DFT results

- a-SiO2 with 4.1 surface OH sites per nm², band of the bend of OH bonded to Si (one mode per cell) at the reacting site after the step O-H* + O-Si(nPr)Cl2* → (O)2Si(nPr)Cl* + HCl (earlier: Si(nPr)Cl3 binds at O-H and loses Cl as HCl), 1.5 nm² cell: r2SCAN+rVV10 (remark: not checked against measurements; one small patch, and a learned potential made the glass; the product may have lower forms) IR band intensity per simulation cell (electric field along the surface normal) 18 km/mol